Simulation summary

1. Hf3Ba4PoO12 in R-3, rhombohedral: HSE06 formation energy from the elements -3.02 eV/atom